{"compound": "Sc-doped rutile TiO2 with 1 Sc replacing Ti and 1 interstitial H per 8 formula units", "system": "stress-free P1 structure, lowest-energy arrangement identified", "method": "r2SCAN+rVV10", "remark": "not checked against measurements", "calculated band gap [eV]": 2.5}
{"compound": "wurtzite AlN with Zn on 25% of the cation sites and W on 8.33% of the cation sites", "system": "stress-free, one quasi-random Al32Zn12W4N48 cell, lowest unconstrained path found for polarization reversal in 48 formula units", "method": "HSE06 on r2SCAN+rVV10 geometries", "calculated band gap (at the transition state) [eV]": 1.2}
{"compound": "Mg-doped, O-deficient tetragonal HfO2 (P42/nmc) with Mg on 6.25% of cation sites and compensating vacancies on 3.12% of O sites", "system": "+2% biaxial strain relative to the polar phase's (001) plane, lowest-energy orientation for this phase, one Hf30Mg2O62 SQS cell", "method": "r2SCAN+rVV10", "remark": "not checked against measurements; the tetragonal cell is distorted, and is tetragonal only on average", "calculated band gap (counting any defect levels) [eV]": 4.7}
{"compound": "polar orthorhombic (Pca21) Hf0.5Zr0.5O2 with La on 6.25% of the cation sites, Si on 3.12% of the cation sites and compensating vacancies on 1.56% of the O sites", "system": "stress-free, one quasi-random Zr15Hf14La2SiO63 cell", "method": "HSE", "remark": "not checked against measurements", "calculated band gap (counting any defect levels) [eV]": 5.5}
{"compound": "orthorhombic antipolar Hf0.5Zr0.5O2 (space group No. 61, Pbca) containing yttrium on 6.25% and tantalum on 6.25% of its cation sites", "system": "cell and ions relaxed to zero stress, single Hf14Zr14Y2Ta2O64 SQS cell", "method": "HSE06 on r2SCAN+rVV10 geometries", "remark": "not checked against measurements", "calculated band gap (counting any defect levels) [eV]": 5.3}
{"compound": "wurtzite AlN with Zn on 12.5% of the cation sites and Si on 12.5% of the cation sites", "system": "stress-free, one quasi-random Al36Zn6Si6N48 cell", "method": "r²SCAN", "remark": "the same calculation in HSE06 missed its lab check", "calculated band gap (counting any defect levels) [eV]": 3.2}
{"compound": "Hf0.5Zr0.5O2:Mg (Pca2₁, 3.12% cation-site substitution, 1.56% of O sites vacant for charge balance)", "system": "(111) film, equibiaxial strain +1%, one SQS realization (Zr16Hf15MgO63), lowest unconstrained path found for polarization switching in 32 f.u.", "method": "HSE06 on r2SCAN+rVV10 geometries", "remark": "the saddle is unconfirmed", "calculated band gap (at the transition state) [eV]": 5.7}
{"compound": "polar orthorhombic (Pca21) Hf0.5Zr0.5O2 with Te on 12.5% of the cation sites", "system": "stress-free, one quasi-random Hf14Zr14Te4O64 cell", "method": "HSE06 on r2SCAN+rVV10 geometries", "remark": "not checked against measurements", "calculated band gap (counting any defect levels) [eV]": 4.3}
{"compound": "a 4-layer stack of MoSe2 in AbA CaC AcA CbC stacking", "system": "sites lettered from the bottom, anions in capitals", "method": "rev-vdW-DF2", "remark": "not checked against measurements", "calculated band gap [eV]": 0.9}
{"compound": "layered hexagonal (held flat) GaN with Zn on 16.7% of the cation sites and Hf on 16.7% of the cation sites", "system": "stress-free, one quasi-random Ga32Zn8Hf8N48 cell", "method": "HSE06 on r2SCAN+rVV10 geometries", "remark": "this method missed its lab check", "calculated band gap (counting any defect levels) [eV]": 2.2}
{"compound": "antiparallel ZrSe2 homobilayer with the stacking sequence AbC AcB", "system": "ε_xx = ε_yy = +2%, atomic planes listed from the bottom, A/B/C for anions and a/b/c for cations", "method": "rev-vdW-DF2 with spin-orbit coupling", "remark": "not checked against measurements", "calculated band gap [eV]": 0.4}
{"compound": "180° polarization domain wall on the (010) plane of orthorhombic Hf0.5Zr0.5O2 (space group No. 29, Pca2_1)", "system": "with the tetragonal pattern kept and the polar layers shifted by half a cell, cations ordered in planes that alternate along c, at +2% biaxial strain across the polar axis", "method": "HSE06 on r2SCAN+rVV10 geometries", "remark": "not checked against measurements", "calculated band gap (of a single domain, on the supercell's k-mesh) [eV]": 5.6, "calculated band gap (with the walls, on the supercell's k-mesh) [eV]": 5.6, "valence band edge relative to a single domain's [eV]": 0.03, "conduction band edge relative to a single domain's [eV]": 0.01}
{"compound": "HfO2:Sr (Pca2₁, 3.12% cation-site substitution, 1.56% of O sites vacant for charge balance)", "system": "(111) layer under equibiaxial strain of -1%, one Hf31SrO63 special quasi-random cell, domain-wall-free switching through Pbcm with oxygen displaced across the cation layers", "method": "HSE06 on r2SCAN+rVV10 geometries", "calculated band gap (at the transition state) [eV]": 5.0}
{"compound": "m-phase ZrO2 (P21/c) with a titanium content of 6.25% of all cations", "system": "0% biaxial strain relative to the polar phase's (001) plane, lowest-energy orientation for this phase, one Zr30Ti2O64 SQS cell", "method": "HSE06 on r2SCAN+rVV10 geometries", "remark": "not checked against measurements", "calculated band gap (counting any defect levels) [eV]": 4.7}
{"compound": "monoclinic HfO2 of space group P21/c doped with La (6.25% of cation sites) and Sc (6.25% of cation sites), compensated by vacancies on 3.12% of O sites", "system": "cell and ions relaxed to zero stress, single Hf28La2Sc2O62 SQS cell", "method": "HSE06 on r2SCAN+rVV10 geometries", "remark": "not checked against measurements", "calculated band gap (counting any defect levels) [eV]": 5.6}
{"compound": "tetragonal (P42/nmc) HfO2 doped with 12.5 at.% Ce (cation basis)", "system": "cell and ions relaxed to zero stress, single Hf28Ce4O64 SQS cell", "method": "HSE", "remark": "not checked against measurements; the tetragonal cell is distorted, and is tetragonal only on average", "calculated band gap (counting any defect levels) [eV]": 3.9}
{"compound": "a parallel bilayer of BN in Ab Bc stacking", "system": "under a vertical pressure of 8 GPa, sites lettered from the bottom, anions in capitals", "method": "rev-vdW-DF2", "remark": "not checked against measurements", "calculated band gap [eV]": 4.3}
{"compound": "wurtzite Al0.75Sc0.25N doped with 16.7% Ga on the cation sites", "system": "(0001) film, 0% biaxial strain, one Al28Sc12Ga8N48 SQS", "method": "GGA-PBEsol", "remark": "the same calculation in HSE06 missed its lab check", "calculated band gap (counting any defect levels) [eV]": 3.4}
{"compound": "non-polar orthorhombic (Pbcn) HfO2 with In on 6.25% of the cation sites and Nb on 6.25% of the cation sites", "system": "stress-free, one quasi-random Hf28In2Nb2O64 cell", "method": "GGA-PBEsol", "remark": "not checked against measurements", "calculated band gap (counting any defect levels) [eV]": 3.6}
{"compound": "Hf0.5Zr0.5O2:Al (Pca2₁, 6.25% cation-site substitution, 1.56% of O sites vacant for charge balance)", "system": "(001) film, 0% biaxial strain, one Hf15Zr15Al2O63 SQS", "method": "GGA-PBEsol", "remark": "not checked against measurements", "calculated band gap (counting any defect levels) [eV]": 3.6}
{"compound": "w-AlN with 12.5% of the cation sites occupied by Mg and 12.5% by Hf (dopants filling adjacent c-planes in sequence)", "system": "σ = 0, Al36Mg6Hf6N48 supercell", "method": "LDA", "remark": "the same calculation in HSE06 missed its lab check", "calculated band gap (counting any defect levels) [eV]": 2.2}
{"compound": "bulk tetragonal (P42/nmc) ZrO2", "system": "clamped to the polar phase's lattice in its (100) plane, pseudocubic indices, fourfold axis in the plane along the polar phase's long axis", "method": "HSE06 on r2SCAN+rVV10 geometries", "remark": "not checked against measurements", "calculated band gap [eV]": 5.8}
{"compound": "ZrO2:Lu (Pca2₁, 6.25% cation-site substitution, 1.56% of O sites vacant for charge balance)", "system": "(111) film, +2% biaxial strain, one Zr30Lu2O63 SQS", "method": "HSE06 on r2SCAN+rVV10 geometries", "remark": "not checked against measurements", "calculated band gap (counting any defect levels) [eV]": 4.9}
{"compound": "6.25% Ge-substituted polar orthorhombic ZrO2 (Pca21) with layer-by-layer dopant filling of adjacent cation planes normal to b", "system": "stress-free conditions, Zr30Ge2O64 computational cell, concerted polarization reversal of the whole cell via the tetragonal state", "method": "HSE06 on r2SCAN+rVV10 geometries", "calculated band gap (at the transition state) [eV]": 5.6}
{"compound": "In-doped, O-deficient tetragonal ZrO2 (P42/nmc) with In on 6.25% of cation sites and compensating vacancies on 1.56% of O sites", "system": "-2% biaxial strain relative to the polar phase's (001) plane, lowest-energy orientation for this phase, one Zr30In2O63 SQS cell", "method": "HSE06 on r2SCAN+rVV10 geometries", "remark": "not checked against measurements", "calculated band gap (counting any defect levels) [eV]": 5.2}
{"compound": "monoclinic (P21/c) HfO2 with Lu on 3.12% of the cation sites and Ta on 3.12% of the cation sites", "system": "stress-free, one quasi-random Hf30LuTaO64 cell", "method": "r²SCAN", "remark": "not checked against measurements", "calculated band gap (counting any defect levels) [eV]": 4.1}
{"compound": "rutile TiO2 with 4 Ti replaced by Ta, plus 1 Ti vacancy, per 12 formula units", "system": "most stable of the arrangements considered, mechanically free, symmetry Pm", "method": "HSE06 on r2SCAN+rVV10 geometries", "remark": "not checked against measurements; the rutile cell can't hold a distortion that may lower it", "calculated band gap [eV]": 3.5}
{"compound": "layered hexagonal (held flat) Al0.67Sc0.33N with La on 8.33% of the cation sites", "system": "clamped to the wurtzite phase's (0001) plane at +3% biaxial strain, one quasi-random Al28Sc16La4N48 cell", "method": "LDA", "remark": "the same calculation in HSE06 missed its lab check", "calculated band gap (counting any defect levels) [eV]": 1.0}
{"compound": "Hf0.5Zr0.5O2:Sc (Pca2₁, 6.25% cation-site substitution, 1.56% of O sites vacant for charge balance)", "system": "biaxially strained (-1%) (111) film, single Hf15Zr15Sc2O63 SQS, coherent polarization reversal through the tetragonal structure", "method": "HSE06 on r2SCAN+rVV10 geometries", "calculated band gap (at the transition state) [eV]": 5.5}
{"compound": "zinc blende Al0.67Sc0.33N with P on 8.33% of the anion sites", "system": "cell and ions relaxed to zero stress, single Al32Sc16P4N44 SQS cell", "method": "GGA-PBEsol", "remark": "the same calculation in HSE06 missed its lab check", "calculated band gap (counting any defect levels) [eV]": 1.5}
{"compound": "bilayer van der Waals heterostructure of PtS2 on GaS with parallel AbbA BcA stacking", "system": "stacking sequence read from the bottom up, capital letters denote anions, lattice-matched by strain", "method": "optB86b-vdW", "remark": "not checked against measurements", "calculated band gap [eV]": 1.5}
{"compound": "bilayer of α-In2Se3-type Ga2Se3 (fourfold side up) on α-In2Se3-type Ga2Se3 (fourfold side down) in AbBcA CaBbC stacking", "system": "sites labeled bottom to top, uppercase for anions and lowercase for cations", "method": "HSE06 on r2SCAN+rVV10 geometries", "remark": "not checked against measurements", "calculated band gap [eV]": 1.7}